Calculated properties

formula & symmetry & system & method & remark & result \\
\hline
SnPbTeSe & No. 160 & - & hybrid DFT (HSE06) & - & calculated minimum direct band gap 0.42 eV \\
Mo$_6$TiS$_8$ & No. 1 & - & hybrid DFT (HSE06) & - & calculated minimum direct band gap 0.88 eV; calculated E$_g$^SOC 0.75 eV \\
Li$_2$GeV$_2$O$_8$ & No. 81 & - & hybrid DFT (HSE06) & - & calculated minimum direct band gap 5.11 eV; calculated E$_g$^SOC 4.92 eV \\
In$_4$Rb$_9$As$_7$ & No. 2 & - & hybrid DFT (HSE06) & - & calculated minimum direct band gap 0.99 eV \\
In$_2$TeSe$_2$ & No. 109 & - & hybrid DFT (HSE06) & - & calculated minimum direct band gap 2.20 eV \\
GaKAs$_4$ & No. 62 & - & hybrid DFT (HSE06) & - & calculated minimum direct band gap 0.87 eV \\
Nb$_3$LaO$_6$ & No. 182 & - & hybrid DFT (HSE06) & - & calculated minimum direct band gap 2.33 eV; calculated E$_g$^SOC 2.14 eV; mass density 6.34 g cm⁻³; formation energy ΔE$_{cp}$ relative to the most competing phases -60 meV/atom \\
MgTmLiS$_3$ & No. 44 & - & hybrid DFT (HSE06) & 4f levels left out & calculated minimum direct band gap 3.37 eV; calculated E$_g$^SOC 3.10 eV \\
calcium bismuth tantalate & No. 12 & - & hybrid DFT (HSE06) & - & calculated minimum direct band gap 4.13 eV \\
Ga$_2$SrP$_2$ & No. 10 & - & hybrid DFT (HSE06) & - & calculated minimum direct band gap 1.25 eV \\
MoB$_2$S$_4$ & No. 156 & - & hybrid DFT (HSE06) & - & calculated minimum direct band gap 2.46 eV; calculated E$_g$^SOC 1.89 eV \\
Ta$_2$Sn$_2$O$_7$ & No. 1 & NSP calculation & DFT (r2SCAN) & - & calculated minimum direct band gap 1.88 eV \\